Computed values

Crystal & Symmetry & Case & Functional & Result \\
\hline
LaIr4Ge6 & - & (001) film, about 9 Å thick (on the ordered crystal's own axes), with Pb for the outermost Ge & HSE12s+SOC & work function 4.30 eV \\
TaPt2 & I4/mmm & Co substituting for Pt, 1 in 18 & r²SCAN & density of states within about 0.4 eV of the Fermi level 0.348 states/eV per atom \\